Computed values

- Hacac(ads) on Ir(111), Hacac: acetylacetone (enol): optB88-vdW//rev-vdW-DF2 (remark: the same calculation in rev-vdW-DF2 missed its lab check) surface binding energy of the adsorbate, E_b (negative if bound) -1.48 eV, formation energy referenced to gas-phase CH4, H2O and H2 3.75 eV
- Al(acac)I2 adsorbed on Al/Ni-terminated NiAl(110), acac: acetylacetonate: rev-vdW-DF2 (remark: this method missed its lab check) surface binding energy of the adsorbate, E_b (negative if bound) -1.07 eV, ΔE_form, energy zero set by solid Al and CH4, H2O, HI and H2 gases 0.34 eV
- SiH(NMe2)3 adsorbed on Si(100)-(2×1), with one OH and one H on each dimer, and every OH on the same side of the row, 0.85 intact molecules per nm²: ωB97M-V//r2SCAN+rVV10 (remark: not checked against measurements) adsorption energy, negative when adsorption is favourable -0.83 eV
- CoCp2 adsorbed on α-cristobalite SiO2(101) with 4.9 Si-CH3 per nm², 0.61 intact molecules per nm²: rev-vdW-DF2//r2SCAN+rVV10 (remark: not checked against measurements) adsorption energy, negative when adsorption is favourable -0.45 eV
- Sn(NMe2)4 adsorbed on bare monoclinic HfO2(-111), 0.76 intact molecules per nm²: r2SCAN+rVV10 (remark: not checked against measurements) adsorption energy, negative when adsorption is favourable -3.48 eV
- Ti(C6H6)2 adsorbed on silicon-terminated C54-TiSi2(111) after deposition of 17.6 at./nm² of silicon, A = 1.82 nm²: rev-vdW-DF2 (remark: this method missed its lab check on clean surfaces; the layer is metastable) surface binding energy of the adsorbate, E_b (negative if bound) -1.32 eV, weakening of adsorption relative to the clean surface (positive if weaker) -0.26 eV
- Ru(cymene)(chd) adsorbed on Ru(10-15) precovered with 5.9 O per nm², 1.69 nm² cell, chd: 1,3-cyclohexadiene, cymene: p-cymene: rev-vdW-DF2 (remark: this method missed its lab check on clean surfaces; the layer rearranges into a higher form than its reference, and a lower one may exist; an adsorbed state may be short-lived; it may split as it lands; the search may have missed a lower arrangement of the layer) surface binding energy of the adsorbate, E_b (negative if bound) -2.77 eV, weakening of adsorption relative to the clean surface (positive if weaker) 2.89 eV
- SiH4 adsorbed on GaN(0001), with three Cl for every four top Ga atoms, coverage 0.95 per nm², intact: RPBE-D3//r2SCAN+rVV10 (remark: not checked against measurements; the slab has an unscreened polarization field) adsorption energy, negative when adsorption is favourable -0.15 eV
- adsorbed CF3COOH on amorphous Al2O3 at an OH coverage of 7.2 groups per nm², 0.90 intact molecules per nm²: r2SCAN+rVV10 (remark: not checked against measurements; one small patch, and a learned potential made the glass; the surface is metastable, as it has a lower form; at best metastable, as a reacted form is lower in r2SCAN+rVV10) adsorption energy, negative when adsorption is favourable -1.41 eV
- WO2I2 on W(110): optB88-vdW//rev-vdW-DF2 (remark: the same calculation in rev-vdW-DF2 missed its lab check; some starts fell apart, so it may be short-lived) surface binding energy of the adsorbate, E_b (negative if bound) -5.29 eV, E_f (vs. W(s), HI(g), H2O(g), H2(g)) -6.41 eV
- WCl5 adsorbed on OH-terminated 4H-SiC(0001), with one OH on each top Si atom, 1.02 intact molecules per nm²: r2SCAN+rVV10 (remark: not checked against measurements; an idealized termination) adsorption energy, negative when adsorption is favourable -0.46 eV
- Hacac adsorbed on Sc/Si-terminated ScSi(010) (axes c < a < b), Hacac: acetylacetone (enol): r2SCAN+rVV10//rev-vdW-DF2 (remark: the same calculation in rev-vdW-DF2 missed its lab check; the program warned about an electronic state) surface binding energy of the adsorbate, E_b (negative if bound) -2.92 eV, formation energy referenced to gas-phase CH4, H2O and H2 3.10 eV
- SiMe2(NMe2)2 adsorbed on bare bixbyite Y2O3(111), 0.52 intact molecules per nm²: rev-vdW-DF2//r2SCAN+rVV10 (remark: not checked against measurements) adsorption energy, negative when adsorption is favourable -1.35 eV
- adsorbed O2 on amorphous InGaZnO4 at an OH coverage of 6.9 groups per nm², 0.86 intact molecules per nm²: ωB97M-V//r2SCAN+rVV10 (remark: not checked against measurements; one small patch, and a learned potential made the glass; the surface is metastable, as it has a lower form) adsorption energy, negative when adsorption is favourable -0.19 eV
- I/RuAl(100) (adatom, Al-terminated surface, preadsorbed O at 20.5 nm⁻²), A = 1.07 nm²: rev-vdW-DF2 (remark: this method missed its lab check on clean surfaces; the surface itself rearranges; the layer rearranges into a lower form than its reference; may include a further rebuilding of the surface) surface binding energy of the adsorbate, E_b (negative if bound) -2.08 eV, weakening of adsorption relative to the clean surface (positive if weaker) 1.03 eV
- SiMe3(NHSiMe3) adsorbed on fluorinated monoclinic ZrO2(-111), with 18.0 F per nm², coverage 0.75 per nm², intact: ωB97M-V//r2SCAN+rVV10 (remark: not checked against measurements; the surface is metastable, as it has a lower form; a bond of the surface opens) adsorption energy, negative when adsorption is favourable -0.93 eV
- GaMe3 adsorbed on bare Ge(100), with buckled dimers (p(2×2)), 0.78 intact molecules per nm²: r2SCAN+rVV10 (remark: this method missed its lab check; distant slab atoms move, so it may depend on the cell's size; at best metastable, as a reacted form is lower in r2SCAN+rVV10) adsorption energy, negative when adsorption is favourable -0.57 eV
- AlClF2(ads) on IrAl(110) with Al/Ir termination: optB88-vdW//rev-vdW-DF2 (remark: the same calculation in rev-vdW-DF2 missed its lab check) surface binding energy of the adsorbate, E_b (negative if bound) -2.31 eV, E_f (vs. Al(s), HCl(g), HF(g), H2(g)) -6.12 eV
- Co(CO)3(NO)/anatase-TiO2(101), clean surface, 0.86 intact molecules per nm²: ωB97M-V//r2SCAN+rVV10 (remark: not checked against measurements) adsorption energy, negative when adsorption is favourable -0.74 eV
- adsorbed H2O on Mo(110) with preadsorbed O at 8.0 atoms/nm², A = 1.12 nm²: RPBE//rev-vdW-DF2 (remark: the same calculation in rev-vdW-DF2 missed its lab check on clean surfaces) surface binding energy of the adsorbate, E_b (negative if bound) -0.27 eV, weakening of adsorption relative to the clean surface (positive if weaker) 0.02 eV
- C2H4 on clean CoSi2(111) with a Si-Co-Si trilayer termination, 0.91 intact molecules per nm²: RPBE (remark: not checked against measurements; distant slab atoms move, so it may depend on the cell's size) adsorption energy, negative when adsorption is favourable -0.53 eV
- HN(CH3)2 on clean Ti(0001), 0.84 intact molecules per nm²: r2SCAN+rVV10 (remark: this method missed its lab check; the slab's magnetism is unchecked; the slab's magnetism is probably much exaggerated) adsorption energy, negative when adsorption is favourable -1.15 eV
- atomic S adsorbed on Si0.5Ge0.5(100)-(2×1), with one H on each dimer atom, θ = 0.82 nm⁻²: HSE06-D3//r2SCAN+rVV10 (remark: not checked against measurements; one random arrangement of the alloy; a bond of the surface opens) adsorption energy, negative when adsorption is favourable -4.33 eV
- Mo((CH3)3CN)2(N(CH3)2)2 adsorbed on Mo/N-terminated β-Mo2N(001): optB88-vdW//rev-vdW-DF2 (remark: the same calculation in rev-vdW-DF2 missed its lab check) surface binding energy of the adsorbate, E_b (negative if bound) -5.58 eV, E_f (vs. Mo(s), CH4(g), NH3(g), H2(g)) 4.54 eV
- HCl adsorbed on β-Si3N4(0001) with 6.0 F and 6.0 NH per nm², coverage 0.67 per nm², intact: HSE06-D3//r2SCAN+rVV10 (remark: not checked against measurements) adsorption energy, negative when adsorption is favourable -0.28 eV
- Si-terminated MoSi2(10-11) slab (hexagonal bulk structure) with HCHO adsorbed: r2SCAN+rVV10//rev-vdW-DF2 (remark: the same calculation in rev-vdW-DF2 missed its lab check) surface binding energy of the adsorbate, E_b (negative if bound) -2.20 eV, formation energy referenced to gas-phase CH4, H2O and H2 0.41 eV
- HF(ads) on RhAl(110) with Al/Rh termination: rev-vdW-DF2 (remark: this method missed its lab check) surface binding energy of the adsorbate, E_b (negative if bound) -0.24 eV
- SiMe3(OMe) adsorbed on bare Cu(111), 1.14 intact molecules per nm²: r2SCAN+rVV10 in VASP (remark: this method missed its lab check) adsorption energy, negative when adsorption is favourable -0.70 eV